Simulation summary

Ag at the coincidence interface of Cu(111) with β-Si3N4(0001), most stable site, one solute atom per 0.50 nm², matched at 9:1 surface cells, rotated by 0°, Si3N4 strained by -0.3% and -0.3%; DFT (r2SCAN) (remark: an idealized interface, with no sites tried inside the Si3N4); minimum Ag-Cu distance from the solute 2.55 angstrom; minimum Ag-N distance from the solute 3.35 angstrom; minimum Ag-Si distance from the solute 3.48 angstrom; Bader charge of the Ag solute -0.09 e; atomic magnetic moment of the Ag solute, Hirshfeld partitioning 0.00 μB; Voronoi cell volume of the Ag solute 14.5 Å3
Ag solute atom at a CSL interface of Cu(111) and Ru(0001), most stable site, one solute atom per 0.72 nm², matched at 13:12 surface cells, rotated by 16.1°, Ru strained by -2.7% and -2.7%; DFT (r2SCAN) (remark: an idealized interface, with no sites tried inside the Ru); minimum Ag-Cu distance from the solute 2.56 angstrom; Bader charge of the Ag solute -0.17 e; Voronoi cell volume of the Ag solute 12.4 Å3
interfacial Ag in the Cu(111)/N-TiN(111) coincidence interface (N-terminated TiN), most stable site, one solute atom per 0.66 nm², matched at 4:3 surface cells, rotated by 30°, TiN strained by -2.4% and -2.4%; DFT (r2SCAN) (remark: an idealized interface, with no sites tried inside the TiN); minimum Ag-Cu distance from the solute 2.58 angstrom; Bader charge of the Ag solute -0.17 e; Voronoi cell volume of the Ag solute 12.4 Å3
Ag at the coincidence interface of Cu(111) with N-terminated WC-type TaN(0001), most stable site, one solute atom per 0.66 nm², matched at 4:3 surface cells, rotated by 30°, TaN strained by -0.6% and -0.6%; DFT (r2SCAN) (remark: an idealized interface, with no sites tried inside the TaN); minimum Ag-Cu distance from the solute 2.58 angstrom; Bader charge of the Ag solute -0.16 e; Voronoi cell volume of the Ag solute 12.4 Å3